Crystal	Symmetry	Theory	Gap slope with pressure [meV/GPa]	Calculated gap slope with log volume [eV]	Calculated least direct gap slope with log volume [eV]	Hydrostatic bulk modulus [GPa]
tetragonal beryllium zinc tin arsenide (BeZnSn2As4)	I-42m, no. 121	r²SCAN	34.8	-2.29	-4.14	65.9